Calculated properties

Al-site Pd (Pd(Al)) in FeSi-type AlPt (substitution level 1/16) was studied in GGA-PBEsol, where its electronic density of states near the Fermi level (within about 0.4 eV) equals 0.330 states/eV per atom.

A neutral Si-on-C antisite in Ti4SiC2Sb (P-6m2) (32-atom cell) was studied in GGA-PBEsol, where its electronic density of states near the Fermi level (within about 0.4 eV) equals 0.489 states/eV per atom.

Within GGA-PBEsol, a neutral Ga-on-Ir antisite in Zr3Ir2NiZn2Ga (Cm) (27-atom cell) is found to have an electronic density of states near the Fermi level (within about 0.4 eV) of 0.569 states/eV per atom.

A neutral C vacancy (V(C)) (site 1 of 2) in Hf4C3Ge (No. 194) (supercell of 48 atoms) was studied in GGA-PBEsol, where its electronic density of states near the Fermi level (within about 0.4 eV) equals 0.265 states/eV per atom.

I-site Te (Te(I)) (5-fold site) in Ba4PoI4 (No. 12) (substitution level 1/12) was studied in mBEEF, where its electronic density of states near the Fermi level (within about 0.4 eV) equals 0.442 states/eV per atom.

Within HSE12s, cubic strontium ferrate(IV) is found to have an electronic density of states near the Fermi level (within about 0.4 eV) of 0.085 states/eV per atom, a spin polarization P close to the Fermi level of 98.42 % and a maximum local spin moment of 3.878 Bohr magnetons. In experiments on SrFeO3 (Pm-3m), the ordered moment is 2.7 μB (cubic perovskite, for Fe, 77 K, stoichiometric, helical order).

Within DFT-LDA, GaAg3Au3 (No. 176) is found to have an electronic density of states near the Fermi level (within about 0.4 eV) of 0.285 states/eV per atom.

Rh substituting for Fe in FeB (Cmcm) (1 in 12) was studied in rev-vdW-DF2, where its electronic density of states near the Fermi level (within about 0.4 eV) equals 0.791 states/eV per atom, its spin polarization P close to the Fermi level equals -52.18 %, its total spin magnetic moment of the cell equals 11.82 Bohr magnetons and its maximum local spin moment equals 1.321 Bohr magnetons.

Ir2PdZn4 (I4/mmm) was studied in HISS, where its electronic density of states near the Fermi level (within about 0.4 eV) equals 0.142 states/eV per atom.

Sn3AuSb (No. 14) was studied in r²SCAN, where its electronic density of states near the Fermi level (within about 0.4 eV) equals 0.403 states/eV per atom.

Within GGA-PBEsol, a neutral Ta-on-Nb antisite in Ta8Nb2C5 (P-1) (30-atom cell) is found to have an electronic density of states near the Fermi level (within about 0.4 eV) of 0.314 states/eV per atom.

Within HSE12, a neutral Co vacancy (V(Co)) in Al4CuCo (No. 156) (supercell of 24 atoms) is found to have an electronic density of states near the Fermi level (within about 0.4 eV) of 0.258 states/eV per atom, a spin polarization P close to the Fermi level of -0.70 %, a total spin magnetic moment of the cell of 3.123 Bohr magnetons and a maximum local spin moment of 1.244 Bohr magnetons.

Within DFT-LDA, Ag9CuTi17 (No. 107) is found to have an electronic density of states near the Fermi level (within about 0.4 eV) of 0.868 states/eV per atom.

Within HSE03, I substituting for Te in Sn4Sb3Te (Cmmm) (1 in 4) is found to have an electronic density of states near the Fermi level (within about 0.4 eV) of 0.428 states/eV per atom.

The neutral Al self-interstitial (Al(i)) in AlCrHfC (No. 187) (supercell of 32 atoms) was studied in GGA-PBEsol, where its electronic density of states near the Fermi level (within about 0.4 eV) equals 0.588 states/eV per atom, its spin polarization P close to the Fermi level equals 13.90 % and its maximum local spin moment equals 1.156 Bohr magnetons.

A neutral Y vacancy (next to 5 Au and 2 Pt) in Y4PtAu3 (Pmm2) (32-atom cell) was studied in r²SCAN, where its electronic density of states near the Fermi level (within about 0.4 eV) equals 0.635 states/eV per atom.

FeCuCa2O3Se (No. 129) was studied in GGA-PBEsol, where its electronic density of states near the Fermi level (within about 0.4 eV) equals 0.372 states/eV per atom, its spin polarization P close to the Fermi level equals -60.65 %, its Hill-averaged shear modulus GH equals 45.89 GPa, its E_Hill equals 118.5 GPa, its C11 equals 152.1 GPa and its C12 equals 83.10 GPa.

Vanadium-site Ni (Ni(V)) in AlB2-type vanadium diboride (substitution level 1/8) was studied in r²SCAN, where its electronic density of states near the Fermi level (within about 0.4 eV) equals 0.373 states/eV per atom.

A neutral Zn vacancy (V(Zn)) in SnZnCoO4 (No. 74) (supercell of 28 atoms) was studied in GGA-PBEsol, where its electronic density of states near the Fermi level (within about 0.4 eV) equals 0.239 states/eV per atom, its spin polarization P close to the Fermi level equals -70.84 %, its total spin magnetic moment of the cell equals 6.016 Bohr magnetons and its maximum local spin moment equals 2.495 Bohr magnetons.

Within HSE, a neutral Si vacancy in Co4ZnSi3 (R3) (32-atom cell) is found to have an electronic density of states near the Fermi level (within about 0.4 eV) of 0.130 states/eV per atom, a spin polarization P close to the Fermi level of 11.00 % and a maximum local spin moment of 1.572 Bohr magnetons.

Within r²SCAN, a neutral Ga vacancy (site 2 of 3) in YCu6Ga6 (C2/m) (26-atom cell) is found to have an electronic density of states near the Fermi level (within about 0.4 eV) of 0.309 states/eV per atom.

Within r2SCAN+SOC, a neutral Zr vacancy (V(Zr)) (3-fold site) in ZnZr4O2 (No. 11) (supercell of 28 atoms) is found to have an electronic density of states near the Fermi level (within about 0.4 eV) of 0.450 states/eV per atom.

FeUBa3Se6 (No. 167) was studied in GGA-PBEsol (remark: not the ground state), where its electronic density of states near the Fermi level (within about 0.4 eV) equals 0.850 states/eV per atom, its spin polarization P close to the Fermi level equals 34.04 % and its maximum local spin moment equals 2.907 Bohr magnetons.

BiAgNi6 (No. 123) was studied in GGA-PBEsol, where its electronic density of states near the Fermi level (within about 0.4 eV) equals 1.358 states/eV per atom, its spin polarization P close to the Fermi level equals -22.82 %, its Hill-averaged shear modulus GH equals 60.21 GPa, its E_Hill equals 162.1 GPa, its C11 equals 283.6 GPa and its C12 equals 103.1 GPa.